Simulation summary

Calculations on Ir(CH2CHCH2)3* → Ir(CH2CHCH2)2(CH2CCH2)* + H* on Ir(111) already carrying 5.6 × 10¹⁴ CO/cm² (in-plane cell area 1.61 nm²) with r2SCAN+rVV10//rev-vdW-DF2 (remark: the same calculation in rev-vdW-DF2 missed its lab check on clean surfaces' barriers; the barrier may be too low, as DFT didn't follow the whole path) yield a reaction barrier measured from the adsorbed reactant of 0.55 eV. Calculations on the TS for inward diffusion of O at Pt(111) (the least strongly bound of 14.8 O/nm² adsorbed atoms (7 per cell), the others staying on the surface, on the path between its preferred site in the top 2.15 Å and its preferred site 2.15 to 4.3 Å below the surface) with rev-vdW-DF2 (remark: the saddle leads to a state with a displaced host atom) yield a vertical position of O above the clean surface's outermost atoms of -3.15 angstrom, a distance from the oxygen atom to its nearest platinum neighbor of 2.02 angstrom, a distance d_O–O to the nearest neighbouring O of the overlayer of 4.81 angstrom and a Bader net atomic charge Q(O) of -0.72 e. With r2SCAN+rVV10//rev-vdW-DF2, we obtain for the reaction Sc(N(CH3)2)* + H* → Sc* + HN(CH3)2* on Sc/Si-terminated ScSi(010) (axes c < a < b) (remark: the same calculation in rev-vdW-DF2 missed its lab check; the saddle is only one stage's, and another may be higher; DFT didn't follow the whole path) an activation barrier from reactants adsorbed at infinite separation of 2.00 eV. Calculations on a freestanding 1.8-nm-thick (100)-oriented thin film of HfN (Fm-3m) (8-atomic-layer film with current flowing along [011] at 300 K) with RPBE on rescaled r2SCAN geometries (remark: not checked against measurements) yield a ballistic Landauer conductance per unit width at μ − EF = -0.2 eV of 22.2 G₀/nm, a ballistic Landauer conductance per unit width at μ − EF = -0.1 eV of 22.3 G₀/nm, a ballistic Landauer conductance per unit width at μ − EF = +0.1 eV of 22.6 G₀/nm and a ballistic Landauer conductance per unit width at μ − EF = +0.2 eV of 23.4 G₀/nm. Calculations on chlorine trapped by the tungsten vacancy in WSi2 (I4/mmm) (Cl coordinated by 5 Si, vacancy formation energy included, Cl from HCl releasing H2, removed W referenced to elemental W) with RPBE on rescaled r2SCAN geometries (remark: not checked against measurements; vacancy energies converge slowly with the cell's size in this crystal) yield a solution energy E_sol excluding zero-point energy of 6.81 eV and an impurity solution energy after r2SCAN zero-point correction of 6.82 eV. With LAK on r2SCAN geometries, we obtain for a Zn atom (bonded to 3 O; 3.17 Å from the defect) at an O vacancy with one H 2.2 Å away (charge -1; as H on metal; the missing O was bonded to 3 Ga; the metals nearest to the vacant site are Ga at 1.6 Å, Ga at 1.6 Å, Ga at 2.5 Å, Ga at 3.2 Å and Ga at 3.3 Å) in amorphous indium gallium zinc oxide with an atomic ratio of In:Ga:Zn = 1:3:2 (remark: such values missed their lab check; a learned potential made the glass; metals trap two of the electrons, and in HSE06 such forms are almost never as stable as charge +1) a ⁶⁷Zn C_Q of 50.1 MHz. Calculations on the reaction O-SiH2I* + OH → O-SiHI* + H2O (hydrogen abstraction by a radical; following O-H* + SiH2I2 → O-SiH2I* + HI; the grafted Si is bonded to one O of the surface) on α-cristobalite SiO2(101) surface with 4.9 single silanol groups/nm² (in-plane supercell area of 1.63 nm²) with r2SCAN+rVV10 (remark: the saddle may be that of another motion) yield a TS bond length of the new O-H bond of 2.67 angstrom and a TS bond length of the scissile Si-H bond of 1.48 angstrom. Calculations on the (O_i–W_In) defect complex in bixbyite In2O3 (charge +3, C1 symmetry, local vibrational mode: the only one found about its light atoms, mainly a stretch of O-O) with PBEsol at r2SCAN's lattice (remark: its lab check passed, but had no case like this) yield a wave number within the harmonic approximation of 911 cm⁻¹. Calculations on a Hf atom (bonded to 4 N, and to 2 N of the surface) of intact adsorbed Hf(NMe2)4 on β-Si3N4(10-10) with 4.5 NH2 and 4.5 NH per nm² (coverage 0.76 per nm²) with r2SCAN on r2SCAN+rVV10 geometries yield a ground-state q_Bader(Hf) of 2.45 e, a Bader charge on core-ionised Hf, counting the hole's positive charge of 2.44 e and an increase in the adsorbate's Bader electron population with the core hole (an overestimate of the charge transfer) of 0.17. With DD-PBE0 on HSE06 geometries, we obtain for the (V_P–N_P) defect complex in zinc-blende GaP (charge 0, spin 1/2, about C1 symmetry, nucleus: Ga with 1 N at 2.06 Å and 2 P at 2.44 to 2.45 Å, with the most spin) (remark: this charge is never the stable one) a site spin magnetisation (Voronoi-cell integration) of 0.380 electrons. Calculations on interstitial-type Ag defect near the boundary of non-crystalline Al2O3 on non-crystalline InGaZn4O7 (d = 0.1 Å into a-InGaZn4O7 (interface 1), coordination 4 O for charge +3 and 4 O + 1 Zn for charge +1) with HISS (remark: one site in one model; includes a wider rearrangement of the stack; the defect moves or rebonds away from this site; not converged with the cell's size; its depth differs with its charge) yield a defect effective U parameter centered on charge state +2 of 0.50 eV. With r2SCAN, we obtain for a Zn atom (neighbours O at 1.89, 1.98, 1.99 and 2.20 Å; nearest metal Ga at 2.82 Å; 2.29 Å from the defect) at an O vacancy (charge +2; the missing O was bonded to 2 Ga and 1 Zn; nearest metals Ga at 1.7 Å, Ga at 2.0 Å, Zn at 2.3 Å, Ga at 2.6 Å and Ga at 2.7 Å) in amorphous GaZnO_x (Ga/Zn = 1/1) (remark: such values missed their lab check; a learned potential made the glass) a ⁶⁷Zn C_Q of 30.0 MHz and a ηQ of 0.45. Calculations on rutile GeO2 (P42/mnm) with Ta on 4.17% of the Ge sites (1.5×10²¹ cm⁻³) (periodic array of neutral dopants, at the undoped r2SCAN lattice, no spin-orbit coupling) with HSE06 on r2SCAN geometries (remark: not checked against measurements) yield a centroid of the second-lowest minority-spin Ta d band in the conduction band, measured from the valence band maximum of 6.91 eV, a minimum of the second-lowest minority-spin Ta d-derived conduction-band level relative to the valence band maximum of 6.82 eV, an upper edge of the second-lowest spin-minority Ta d level lying in the CB, above E_VBM of 6.97 eV, a tantalum (Ta) d level filling, second-lowest minority-spin level in the conduction band of 0.0 % and a tantalum fraction of the second-lowest minority-spin Ta d-derived level in the conduction band of 72 %. With G0W0@ωB97X-D3(BJ)//ωB97X-D3(BJ), we obtain for gaseous ZrF4(thf) (name: tetrafluoro(tetrahydrofuran)zirconium) (remark: not checked against measurements) an ionisation energy of occupied level 19, counted from the highest, degenerate levels grouped of 33.8 eV, an ionisation energy of occupied level 20, counted from the highest, degenerate levels grouped of 34.6 eV, an ionisation energy of occupied level 21, counted from the highest, degenerate levels grouped of 35.6 eV and an ionisation energy of occupied level 22, counted from the highest, degenerate levels grouped of 39.7 eV. Calculations on an Al atom (bonded to 4 Cl) of intact adsorbed Al2Cl6 on bare Cu(111) (coverage 1.14 per nm²) with r2SCAN ΔSCF on r2SCAN+rVV10 geometries (remark: not checked against measurements; partly dissociated, with a bond stretched by over 18%; at best metastable, as a reacted form is lower) yield a XPS chemical shift of Al 2p3/2 vs. Al bonded to 4 Cl in Al2Cl6(g) (adsorbate-free surface work function added) of -2.36 eV, an Al 2p3/2 binding-energy shift excluding final-state relaxation, with the pre-adsorption surface work function added (reference: Al bonded to 4 Cl in gas-phase Al2Cl6) of -0.48 eV and a final-state (FS) term of the Al 2p3/2 CLS (ref. Al bound to 4 Cl in Al2Cl6 gas, adsorbate-free surface WF added) of -1.88 eV. Calculations on the aqueous cleavage of the Ta-O bond of TaO(OH)2-OTaO(OH)2 (a cluster model of Ta2O5) by HF (1 further explicit water, etchant at 1 mol/L, a path on which the metal first binds the new group) with ωB97M-V/SMD//B3LYP-D4 (remark: this method missed its lab check; includes the metal's uptake of water; the metal may hold too few waters; forms with a further bridge, which can be much lower, were left out) yield a ΔGRC relative to isolated reactants (T = 25 °C) of -13.4 kJ mol⁻¹, a Gibbs energy of activation for TS1 measured from the separated reactants (Ta-F formation and H transfer, 25 °C) of 1.3 kJ mol⁻¹, a free energy at 25 °C of the intermediate with the bond unbroken and a new non-aqua ligand on the metal centre, relative to the isolated reactants of -74.7 kJ mol⁻¹, a free energy of the second transition state (Ta–O bond breaking) relative to the isolated reactants at 25 °C of -16.4 kJ mol⁻¹ and a free energy of the product complex with respect to the isolated reactants at 25 °C of -17.9 kJ mol⁻¹. With r2SCAN-D4/SMD//B3LYP-D4, we obtain for the W–N bond-breaking step in wet etching of surface-oxidized tungsten nitride by aqueous HF with H3O⁺ (WO2(OH)-NHWO2OH cluster) (3 more waters included explicitly, 1 mol dm⁻³ etchant with its components already associated, metal first takes up the new ligand) (remark: this method missed its lab check; the metal has fewer neighbors than in many solids, so may react far more easily than its film; the metal may hold too few waters; ωB97M-V's barriers on metals are below measured ones; forms with a further bridge, which can be much lower, were left out) a ΔG‡(25 °C, largest rise from reactants or any earlier minimum) of 22.7 kJ mol⁻¹ and a base-10 logarithm of the per-bond Eyring rate in s⁻¹ at 25 °C and a pre-associated etchant concentration of 1 mol L⁻¹ of 8.8. With B3LYP-D4/C-PCM with 12 explicit outer waters, we obtain for the dication [Sn(C2H3N3)2(H2O)3]²⁺ in water (roughly square pyramidal, singlet, ligand bound by 2 ring N, protonated at ring N ×2; ligand, in any protonation state: 1,2,4-triazole) an average Sn–N(ring) bond length of 2.340 angstrom, a Sn–water bond distance (avg.) of 2.541 angstrom, a H-bond count with outer waters (solute as donor) of 5 and a number of H-bonds accepted by the solute from the outer waters of 1. Calculations on HfS2 (P-3m1) (1T, tension along [2-1-10], other stresses relaxed) with rev-vdW-DF2 (remark: past the first instability in r2SCAN+rVV10) yield a σ_true at 15% tensile strain of 14.2 GPa, a σ_true at 17.5% tensile strain of 15.8 GPa, a σ_true at 20% tensile strain of 17.1 GPa, a σ_true at 22.5% tensile strain of 18.1 GPa, a σ_true at 23.8% tensile strain of 18.2 GPa and a σ_true at 24.4% tensile strain of 18.2 GPa. With LDA on r2SCAN+rVV10 geometries, we obtain for the Ir/o-ZrO2/Ir stack in short circuit ((001)-oriented Pca2_1 film, (111)-oriented metal) (thickness 8 cation planes, fcc-Ir strained in plane to the ferroelectric, atomically sharp interfaces, monodomain, polarization with respect to the cubic fluorite phase) (remark: not checked against measurements; the electrode is strained by up to 6.2%) an out-of-plane E-field in the film (negative if depolarizing) of 0.0 MV/cm. With PBEsol on HSE06 geometries, we obtain for the (Y_Zr–Al_Hf) defect complex in HfZrO4 (Pc) (polar orthorhombic phase, Hf and Zr in alternate (001) planes, charge -1, spin 1/2, about C1 symmetry, nucleus: Y with 7 O at 2.13 to 2.45 Å, part of the defect, 2.45 Å from the atom with the most spin) (remark: this charge is never the stable one; the isotropic part lacks core polarization) a ⁸⁹Y Fermi contact coupling a_iso of 0.54 MHz and an anisotropic ⁸⁹Y hyperfine parameter b (A∥ = a + 2b) of -0.51 MHz. With r2SCAN+rVV10, we obtain for Ru(10-10) slab, initially bare, with S surface coverage of 13.1 atoms per square nanometre (surface area of 0.92 nm² per cell) (remark: a rebuilt layer, which a real surface needn't reach; r2SCAN+rVV10's magnetism here may be an artefact; this method missed its lab check on level shifts) an electron work function of 5.40 eV and a Δφ vs. the unmodified surface of 0.54 eV. With rev-vdW-DF2, we obtain for the band of the bend of GeH bonded to Ge and two Si (2 modes per cell) at the reacting site after the step SiH2Cl2(g) → SiHCl2* + H* (at two bonded surface atoms (bare Ge and bare Ge)) on otherwise H-terminated Si(110) (in-plane cell area of 1.3 nm²) (remark: not checked against measurements; the product may have lower forms) an IIR per cell (E ⊥ surface) of 0.9 km/mol. With harmonic transition-state theory on optB88-vdW//rev-vdW-DF2, we obtain for the reaction SiH3N(CH3)2* → SiH2N(CH3)2* + H* on Si-terminated IrSi(011) (axes b < a < c) precovered with 7.6 Si per nm² (in-plane cell area 1.57 nm²) (remark: the same calculation in rev-vdW-DF2 missed its lab check on clean surfaces' barriers; may be too fast, as any rise to the separated fragments isn't counted) a 200 °C forward rate constant, log10(k/s⁻¹) of 8.7, a 300 °C forward rate constant, log10(k/s⁻¹) of 9.3, a 400 °C forward rate constant, log10(k/s⁻¹) of 9.7 and a log10 γ at 300 °C, γ = reaction probability per gas-surface collision of -0.4. Calculations on the (V_O–Nb_Hf) defect complex in monoclinic HfO2 (charge -3, spin 1, on the O site with 3 Hf at a mean 2.08 Å, about C1 symmetry, nucleus: Nb with 4 O at 2.10 to 2.24 Å and 1 Hf at 2.78 Å, part of the defect and with the most spin) with DD-PBE0 on HSE06 geometries (remark: not checked against measurements; the ground state is unsure) yield a ⁹³Nb quadrupolar coupling constant (CQ) of -78.5 MHz. Calculations on a Ga vacancy with added 3 H near the interface of pseudomorphic Al0.25Ga0.75N on GaN(0001) (4.2 Å into the Al0.25Ga0.75N from interface 1, the Ga face, (0001), of GaN against Al0.25Ga0.75N) with r2SCAN (remark: one site in one model; not checked against measurements) yield an energy of reaction for passivation, with the atomic chemical potential fixed by H2 molecules and EF at the centre of the GaN band gap (negative if energy is released) of -6.59 eV. Calculations on the gas-phase reaction Ru(C2H5)Cp(CO)2 + Si(O)(OSiH3)2 → Ru(OSi(OSiH3)2(CH2CH3))Cp(CO)2 (second reactant: a molecular model of a silanone, which is an Si=O; surface modeled: silica) with ωB97M-V//ωB97X-D3(BJ) (remark: not checked against measurements) yield a ΔH of reaction at 298 K of -217.4 kJ mol⁻¹, a reaction Gibbs free energy (T = 100 °C, p = 1 bar) of -143.0 kJ mol⁻¹, a reaction Gibbs free energy (T = 200 °C, p = 1 bar) of -122.4 kJ mol⁻¹, a reaction Gibbs free energy (T = 300 °C, p = 1 bar) of -101.8 kJ mol⁻¹ and a reaction Gibbs free energy (T = 400 °C, p = 1 bar) of -81.3 kJ mol⁻¹. With HISS, we obtain for the (V_Si–C_Si) defect complex in 4H-SiC (P63mc) (hexagonal and quasi-cubic Si sites, net spin 0 μB at charge 0 and 1 μB at charge -1, metastable configuration at charge -1) (remark: the spin is unsure; may be a broken-symmetry spin state; such values missed their lab check) a vertical transition energy for radiative electron capture, initial charge state 0 of 1.26 eV, a vertical photoionization energy for electron emission from charge state -1 of 2.10 eV, a vertical transition energy for radiative hole capture, initial charge state -1 of 1.58 eV and a vertical optical ionization energy, hole to the valence band, initial charge state 0 of 2.42 eV. With r2SCAN, we obtain for substitutional Pd on the Ru site in amorphous Ru50Zr50 (mean across local environments, one per site) (remark: not checked against measurements; a learned potential made the glass) a site-substitution energy against elemental bulk Pd and Ru of -0.61 eV. Calculations on the bimolecular gas-phase insertion step SiHCl + ScCl3 → Sc(SiHCl2)Cl2 with ωB97X-D3(BJ) yield a R_Sc–Cl (reacting bond in reactant 1) of 2.27 angstrom, a Mayer bond order of the reacting Sc-Cl bond in the first reactant of 1.09 and a Hirshfeld charge of Sc in the first reactant of 0.70 e. With r2SCAN, we obtain for S trapped at a vacancy in Ta (P42/mnm) (the lowest of the inequivalent Ta sites, S next to 8 Ta, including the vacancy's formation, S taken from H2S with release of H2) (remark: not checked against measurements) a solution energy E_sol excluding zero-point energy of -0.38 eV and a zero-point-corrected energy of solution ΔE_sol of -0.48 eV. With PW6B95-D3(BJ)//ωB97X-D3(BJ), we obtain for the gas-phase formation of SiBr3I and AlBrI2 from SiBr4 and AlI3 via ligand exchange (remark: not checked against measurements) a 298 K activation enthalpy for the singlet channel measured from the separated-reactant asymptote of 53.4 kJ mol⁻¹.